First-principles data

[LDA] WMoB4 in P-3m1, P-3m1 order with 0% unlike pairs (remark: doubtful: it includes the strain energy of another functional's geometry): total energy with respect to the P3̄m1 configuration with 14% unlike-atom pairs = 1.867 meV/atom